Computed values

* In1 P2 Rb3 in #72: r2SCAN meta-GGA reciprocal of the direction-averaged inverse hole effective mass 1.545 m_e
* Al4 As2 N1 Sb1 in #82: TASK (remark: doubtful) reciprocal of the direction-averaged inverse hole effective mass 0.373 m_e
* Sr3Ti2SnO9 in P-3m1: DFT (PBEsol) (remark: doubtful) reciprocal of the direction-averaged inverse hole effective mass 1.089 m_e
* Al1 Cd1 P1 Se1 in #160: DFT (PBEsol) reciprocal of the direction-averaged inverse hole effective mass 0.282 m_e, Hill shear modulus 28.36 GPa, modulus of elasticity (Hill average) 74.66 GPa, elastic stiffness constant C11 107.6 GPa, elastic stiffness constant C12 44.93 GPa
* Mg3 O2 Se1 in #36: r2SCAN meta-GGA reciprocal of the direction-averaged inverse hole effective mass 1.834 m_e, largest normal-mode wavenumber at the simulation cell's Brillouin-zone center 554.2 cm^-1
* Be1 Mg2 Te4 Zn1 in #111: r2SCAN+D3(BJ)-ATM reciprocal of the direction-averaged inverse hole effective mass 0.413 m_e, largest normal-mode wavenumber at the simulation cell's Brillouin-zone center 405.9 cm^-1, mixing enthalpy with respect to P-43m BeZn3Te4 and P-43m BeMg3Te4 12.17 meV atom⁻¹
* Hg3 Pb2 Te5 in #119: DFT-LDA reciprocal of the direction-averaged inverse hole effective mass 0.425 m_e
* CaCdF4 in I41/amd: HSE06 hybrid DFT (remark: doubtful) reciprocal of the direction-averaged inverse hole effective mass 2.879 m_e
* Ge1 In1 Te3 in #162: r2SCAN+D3(BJ) (remark: doubtful) reciprocal of the direction-averaged inverse hole effective mass 0.432 m_e
* Cu3 Na1 S1 Se1 in #156: r2SCAN+SOC reciprocal of the direction-averaged inverse hole effective mass 0.593 m_e
* O8 Pb1 Si2 Sn1 in #10: DFT-LDA reciprocal of the direction-averaged inverse hole effective mass 1.501 m_e
* Li4 N2 Zn1 in #166: DFT (PBEsol) reciprocal of the direction-averaged inverse hole effective mass 1.190 m_e, Hill shear modulus 47.02 GPa, modulus of elasticity (Hill average) 115.1 GPa, elastic stiffness constant C11 128.0 GPa, elastic stiffness constant C12 25.10 GPa
* Cs1 Hg1 Na1 Se2 in #119: MS1 reciprocal of the direction-averaged inverse hole effective mass 0.473 m_e
* ZnSiO3 in R3c: DFT-LDA reciprocal of the direction-averaged inverse hole effective mass 1.971 m_e
* Li1 Na2 S4 Sb1 in #111: optB86b-vdW (remark: doubtful) reciprocal of the direction-averaged inverse hole effective mass 3.701 m_e
* Al4Se4BrClI2 in P1: SG4 (remark: doubtful) reciprocal of the direction-averaged inverse hole effective mass 0.682 m_e
* Be1 Mg3 N2 O1 in #123: DFT (PBEsol) (remark: doubtful) reciprocal of the direction-averaged inverse hole effective mass 1.199 m_e
* Cd2 Mg1 S2 Se4 Zn3 in #1: r2SCAN meta-GGA reciprocal of the direction-averaged inverse hole effective mass 0.401 m_e, largest normal-mode wavenumber at the simulation cell's Brillouin-zone center 348.9 cm^-1, mixing enthalpy with respect to Imm2 CdZn2SSe2 and Imm2 CdMg2SSe2 4.722 meV atom⁻¹
* Cd2 Pb1 S2 Se1 in #36: DFT (PBEsol) reciprocal of the direction-averaged inverse hole effective mass 1.078 m_e
* Al1 O3 Si1 in #162: MS-B86bl reciprocal of the direction-averaged inverse hole effective mass 0.844 m_e
* ordered Hg0.2Mg0.8Se0.4Te0.6 in #160: r2SCAN meta-GGA reciprocal of the direction-averaged inverse hole effective mass 0.291 m_e
* ordered ZnSe0.75Te0.25 in #156: PBEsol+D3(BJ) reciprocal of the direction-averaged inverse hole effective mass 0.234 m_e
* B1 Br2 Mg1 Na1 O3 Zn1 in #146: mBEEF reciprocal of the direction-averaged inverse hole effective mass 2.859 m_e
* Na2Mg2SbBi in P4mm: optPBE-vdW reciprocal of the direction-averaged inverse hole effective mass 0.360 m_e